Calculated properties

According to GGA-PBEsol, Co4As4Te3Se (R3) has an E<sub>f</sub> of -0.33 eV atom⁻¹.
At the HSE level, AgCu (P4/mmm) (remark: doubtful: it includes the strain energy of another functional's geometry) shows an E<sub>f</sub> of 0.09 eV atom⁻¹.